Simulation summary

DFT (PBEsol) predicts that orthorhombic MgAs2 in Pna21, #33 has a mean electronic relative permittivity of 9.390 and a long-wavelength refractive index (mean over directions) of 3.064. r²SCAN+D3(BJ) gives monoclinic Cd2Sn3O8 in C2/m, #12 a mean electronic relative permittivity of 3.962 and a long-wavelength refractive index (mean over directions) of 1.991. DFT (PBEsol) predicts that monoclinic Li2Ba2ZrS5 in C2/m, #12 ((001) in-plane biaxial strain of -0.5%) (remark: doubtful) has a mean electronic relative permittivity of 6.258 and a long-wavelength refractive index (mean over directions) of 2.502. DFT (PBEsol) gives monoclinic Ca2TaNbO7 in Cm, #8 a mean electronic relative permittivity of 3.526 and a long-wavelength refractive index (mean over directions) of 1.878. DFT (r2SCAN) predicts that MgCd3Se2S2 in Cmm2 has a mean electronic relative permittivity of 5.358 and a long-wavelength refractive index (mean over directions) of 2.315. r²SCAN+D3(BJ) predicts that tetragonal ordered CdS0.6Se0.4 in I-4m2, #119 (remark: doubtful) has a mean electronic relative permittivity of 5.913 and a long-wavelength refractive index (mean over directions) of 2.432. r²SCAN+D3(BJ) gives monoclinic ordered CuBS0.5Te1.5 in C2, #5 (remark: doubtful) a mean electronic relative permittivity of 10.57 and a long-wavelength refractive index (mean over directions) of 3.252. DFT (PBEsol) predicts that trigonal BaCd2O3 in P-3m1, #164 (remark: doubtful) has a mean electronic relative permittivity of 5.905 and a long-wavelength refractive index (mean over directions) of 2.430.